Within r2SCAN+rVV10, Pt4AuCuSn2 in Amm2 (on the lattice of Ni4AuCuSn2) is found to have a density of states within about 0.2 eV of the Fermi level of 0.359 states/eV per atom.
MoSi2C3 in #156 was studied in HSE06, where its density of states within about 0.2 eV of the Fermi level equals 0.163 states/eV per atom, its shear modulus (Hill average) equals 142.3 GPa, its Young's modulus (Hill average) equals 355.1 GPa, its elastic constant C11 equals 465.9 GPa, its elastic constant C12 equals 137.7 GPa and its elastic constant C13 equals 100.8 GPa.
BaAuP in #194 was studied in vdW-DF3-opt2, where its density of states within about 0.2 eV of the Fermi level equals 0.092 states/eV per atom.
Mo2Ru4AgAl in #166 (-3.6% uniaxial strain along [0001]) was studied in LAK, where its density of states within about 0.2 eV of the Fermi level equals 0.259 states/eV per atom.
ZnIr2Sn2 in #164 (on the lattice of MgIr2Sn2) was studied in HSE06, where its density of states within about 0.2 eV of the Fermi level equals 0.326 states/eV per atom.
TiWCu2Ge4 in #99 was studied in TPSS, where its density of states within about 0.2 eV of the Fermi level equals 0.319 states/eV per atom.
AgCuAl2 in I-4m2 was studied in BEEF-vdW, where its density of states within about 0.2 eV of the Fermi level equals 0.355 states/eV per atom, its mean Fermi velocity equals 10.01 10⁵ m/s, its Drude plasma energy (mean over directions) equals 8.199 eV, its Drude plasma energy (in the basal plane) equals 8.473 eV, its Drude plasma energy (along c) equals 7.622 eV and its resistivity times mean free path, ρλ (mean over directions) equals 8.032 10⁻¹⁶ Ω m².
RhAu2Zn4 in #139 was studied in AM05, where its density of states within about 0.2 eV of the Fermi level equals 0.297 states/eV per atom.